First-principles data

Calculations on CuGe2P3 [#44] with SevenNet-l3i5 (machine-learned potential) yield a wavenumber of the lowest-lying optical phonon at the Brillouin zone centre (negative if imaginary) of 89.13 cm⁻¹.
Calculations on Sn2AuLi2 [#141] with GGA-PBEsol yield a volume of 20.4 Å³/atom.
Calculations on HgP2 [#96] with HSE yield a calculated direct gap Eg,dir of 2.018 eV.
With HSE, we obtain for a Sb substitutional on P in CsPO2H2 [#62] (1/8 substitution) a lattice constant a of 8.652 angstrom, a unit-cell edge length b of 6.739 angstrom, a c-axis lattice parameter of 8.191 angstrom, a ⟨d⟩ from the doped site to its 4 NNs of 1.775 angstrom and a volumetric strain based on volume per atom of 1.295 %.
With GGA-PBEsol, we obtain for a CuNaBrI(11-20) slab [#156] (10.8 Å thick film) a γ_surf of 0.11 J/m2.
Calculations on a neutral Cu-on-Zn antisite (site 3 of 3) in MgLa2Cu3Zn4 [P-4m2] (30-atom cell) with r2SCAN+SOC (remark: doubtful: the cells may differ in a second way, such as a distortion that only some of them made, so their differences needn't come from the stated change) yield a density of electronic states g(E) within roughly 0.4 eV on either side of the Fermi level of 0.657 states/eV per atom.
With GGA-PBEsol, we obtain for a neutral S vacancy (next to 4 Ca and 2 Sr) in CaSr4S5 [#139] (30-atom supercell, referenced to the pure elements) a formation energy of 4.77 eV.
Calculations on a SnCd3K2P4(010) slab [#8] (4.3 Å thick film) with r²SCAN yield a VBM depth below vacuum of 3.47 eV.
Calculations on a neutral Sb vacancy (site 2 of 3) in Ga6PAs2Sb3 [#8] (36 atoms/cell) with HSE yield a calculated largest energy gap near the Fermi level of 0.648 eV and a calculated ε(lowest unoccupied) − ε(highest occupied) of 0.000 eV.
Calculations on Au4PdCa5 [#123] with GGA-PBEsol yield a volume of 22.3 Å³/atom.
With PET-MAD-S 1.6 (machine-learned potential), we obtain for a neutral S vacancy in Sn2SSe [R3m] (28-atom cell, from the pure elements) (remark: doubtful: it includes the strain energy of another functional's geometry) a formation energy of 2.47 eV.
With HISS, we obtain for a sheet of MgGa2Te4 [R-3m] (1 layer) a calculated Eg of 1.21 eV.
With HISS+SOC, we obtain for a GaInCu2Se2Te2(100) slab [#5] (8.8 Å thick film) a calculated Eg of 1.91 eV.
Calculations on δ-strontium metasilicate with r²SCAN yield a ΔEf of -3.29 eV per atom. When SrSiO3 (C2/c) is measured, the formation enthalpy is -1601 kJ/mol (298 K).
Calculations on Te substituting for Br (site 2 of 2) in Rb2TaF2Br4 [C2/m] (1 in 16) with HSE yield a density of electronic states g(E) within roughly 0.4 eV on either side of the Fermi level of 0.235 states/eV per atom.
With r²SCAN, we obtain for an Al3IrHf2(10-10) slab [#194] (13.5 Å thick film) a work function of 3.83 eV.
Calculations on a LaMg5Sr4(110) slab [#123] (11.5 Å thick film) with HSE12s (remark: doubtful: it includes the strain energy of another functional's geometry) yield a γ_surf of 0.53 J/m2.
With r2SCAN+D3(BJ), we obtain for Ta5CdS12 [P-62m] (close pair) (remark: doubtful: the cells may differ in a second way, such as a distortion that only some of them made, so their differences needn't come from the stated change) a pair interaction energy (negative = attractive) of 0.667 eV.
Calculations on Co8Nb [#71] with GGA-PBEsol yield a density of electronic states g(E) within roughly 0.4 eV on either side of the Fermi level of 1.201 states/eV per atom, a spin polarisation near the Fermi level of -51.89 % and a maximum site-projected spin moment of 1.326 μ_B.
With HSE, we obtain for a MoTa2HfC3(11-20) slab [#160] (6.2 Å thick film) a work function of 3.70 eV.
With rev-vdW-DF2+U, we obtain for VWO4 [#31] a density of electronic states g(E) within roughly 0.4 eV on either side of the Fermi level of 0.261 states/eV per atom, a spin polarisation near the Fermi level of 13.07 % and a maximum site-projected spin moment of 1.764 μ_B.
Calculations on a neutral Ga vacancy in GaAuSe2 [#84] (32 atoms/cell) with r²SCAN yield a mean outward NN displacement Δr around the defect of -0.100 angstrom and a maximum host-atom displacement of 1.044 angstrom.
With r2SCAN+SOC, we obtain for a neutral H interstitial defect in Ga2Pt3Sr [#191] (36-atom supercell, referenced to the pure elements) (remark: doubtful: it includes the strain energy of another functional's geometry) a formation energy of 0.32 eV.
Calculations on AlGa2N2P [#5] with r²SCAN yield a lattice constant a of 4.826 angstrom, a unit-cell edge length b of 14.21 angstrom, a c-axis lattice parameter of 3.402 angstrom, a D_calc of 4.522 g/cm^3, a ⟨dNN⟩ of 2.025 angstrom and an average distance from Ga to its 4 nearest neighbors of 2.069 angstrom.